DFT results

Calculations on monoclinic O8SrV3(100) surface [C2/m] (t_film = 12.9 Å) with HSE yield a magnetic moment per atom of 0.08 μB per atom. With GGA-PBEsol, we obtain for monoclinic Al4NiSc [P2_1/m] (remark: doubtful: it relaxed to a cell whose proportions differ from the given one's by over 8%) a θ_D from the mean sound velocity of 532.8 K. With GGA-PBEsol, we obtain for a (11-20)-oriented film of Mg3Pd (t ≈ 12 Å, outermost Mg atoms replaced with Cd) a theoretical E_g of 0.00 eV. Calculations on hexagonal Cu2Mg3PdY3(10-10) surface [P-62m] (t_film = 12.8 Å) with GGA-PBEsol yield a specific surface energy of 1.25 J m⁻². With HSE, we obtain for the (010) surface of baddeleyite-type TiO2 [P21/c] (7.3 Å film) an ionization energy of 6.69 eV. As measured, TiO2 (anatase, I41/amd) has an ionisation energy of 7.3 eV (valence band maximum relative to vacuum). With r2SCAN+SOC, we obtain for tetragonal AgMg6Rh(100) surface [I4/mmm] (t_film = 9.1 Å) (remark: doubtful: it includes the strain energy of another functional's geometry) a specific surface energy of 0.99 J m⁻². With TM, we obtain for a (001)-oriented film of Al5Se8 (roughly 10 angstroms thick) a density of states N(E) averaged over approximately E_F ± 0.2 eV of 0.333 states/eV per atom. Calculations on NaAg2PS4 [I-42m] with r²SCAN yield a ΔH_f of -0.54 eV atom⁻¹. With rev-vdW-DF2, we obtain for trigonal AsBaSb(11-20) surface [P3m1] (t_film = 14.4 Å) a density of states N(E) averaged over approximately E_F ± 0.2 eV of 0.418 states/eV per atom. With PBEsol+D3, we obtain for the Te(I) defect in monoclinic AlCl6I [P2_1] (site fraction 1/6) a net μ_spin per cell of 1 μB and a largest local spin magnetic moment μ_spin of 0.629 μB. With GGA-PBEsol, we obtain for rhombohedral Co12IrNb8Ru3 [R-3m] a ΔH_f of -0.19 eV atom⁻¹. Calculations on trirutile NiO6Ta2(001) surface (t_film = 18.0 Å) with WC (remark: doubtful: it includes the strain energy of another functional's geometry) yield a specific surface energy of 2.62 J m⁻². With DFT-LDA, we obtain for orthorhombic Ge4MoW [Cmmm] (remark: doubtful: it includes the strain energy of another functional's geometry) a ΔH_f of -0.14 eV atom⁻¹. With rev-vdW-DF2, we obtain for the Ga(Al) defect (10-fold site) in tetragonal Al8ScV4 [I4/mmm] (site fraction 1/16) a density of states N(E) averaged over approximately E_F ± 0.4 eV of 0.709 states/eV per atom. Calculations on rhombohedral Se6VZr2 [R-3] with rev-vdW-DF2 yield a volume per atom of 23.2 Å³ per atom. With HSE, we obtain for a (100)-oriented film of As2CaCo4 (thickness ≈ 14 Å, indices referred to the ordered cell, P substituted for the outermost As) a theoretical E_g of 0.00 eV. With HISS, we obtain for the (010) surface of Zr2PtGe [P21/m] (7.8 Å film) a workfunction of 3.79 eV. Calculations on the Zn(Ir) defect in pyrite IrO2 (site fraction 1/16) with GGA-PBEsol yield a substitution energy of -1.00 eV. Calculations on the neutral N(i) defect in monoclinic Hf3N8Ti2Zr3 [Cm] (supercell of 48 atoms) with r²SCAN yield a maximum host-atom displacement of 0.677 Å. Calculations on the neutral V(Sc) defect in tetragonal Ag3Sc2 [I4/mmm] (25-atom supercell, Sc-rich conditions) with OFR2 (remark: doubtful: it includes the strain energy of another functional's geometry) yield a defect formation enthalpy ΔH_f of 2.28 eV. With SevenNet-0 (machine-learned potential), we obtain for monoclinic N2Na2Si [C2/m] (remark: doubtful) an arithmetic mean of the Voigt and Reuss shear moduli of 16.58 GPa, an E_Hill of 43.53 GPa, a Hill-averaged Poisson ratio of 0.313, a polycrystalline longitudinal sound velocity of 5.247 km s⁻¹, a shear sound speed (polycrystalline) of 2.738 km s⁻¹ and a θ_D from the mean sound velocity of 367.1 K. With SOGGA, we obtain for U4SbPN4 [Cmmm] a ΔH_f of -1.19 eV atom⁻¹. With DFT-LDA, we obtain for tetragonal Al4AuSc5(101) surface [P4/mmm] (t_film = 9.9 Å) (remark: doubtful: it includes the strain energy of another functional's geometry) a specific surface energy of 1.71 J m⁻². With HSE, we obtain for rhombohedral Cd3SSe4Zn2(11-20) surface [R3m] (t_film = 4.1 Å) a mean nearest-neighbour (NN) spacing of 2.449 Å, a slab thickness d between the centres of the outermost atoms of 2.737 Å and a minimum atomic pair distance r_min of 2.380 Å.